KZnSb (space group P63/mmc) / r2SCAN+rVV10 / energy separation between the two highest valence bands 0.00 eV